First-principles data

Compound, Symmetry, Case, Method, Work function φ [eV]
Cu7GaSi2(100) slab, "I4/mmm, #139", 7.9 Å thick layer, r2SCAN+SOC, 4.73
CaZnPb(11-20) slab, "P6_3mc, #186", 11.8 Å thick layer, PBEsol, 3.72
Ca2Ir2In(100) slab, "P4/mbm, #127", 10.3 Å thick layer, PBEsol, 3.06
Ti2InN(11-20) slab, "R-3m, #166", 7.7 Å thick layer, HSE06, 3.59
Ti4Nb2Mo, -, "(001) film, thickness ≈ 12 Å, indexed as {11-20} in the underlying hexagonal cell, Ta substituted for the outermost Nb", PBEsol, 4.09
WRu2Si(110) slab, "P4/mmm, #123", 6.0 Å thick layer, r2SCAN, 4.76
YZrAs, P4/nmm, "(100) surface, 8.1 Å film", r2SCAN, 3.60
VSn, -, "(10-11) film, around 8 Å in thickness", PBEsol, 4.44